| formula | case | functional | remark | C_Q (e²qQ/h) of ⁶⁷Zn [MHz] |
|---|---|---|---|---|
| a-InGaZnO4 (cooling rate 270 K/ps) | Zn atom (bonded to 4 O; 2.70 Å from the defect) at an O vacancy holding two H (charge +2; as one H on metal and a hydroxyl; the missing O was bonded to 2 In and 1 Ga; nearest metals Ga at 1.8 Å, In at 2.4 Å, Zn at 2.9 Å, In at 3.0 Å and In at 3.7 Å) | LAK on r2SCAN geometries | such values missed their lab check; a learned potential made the glass | 25.0 |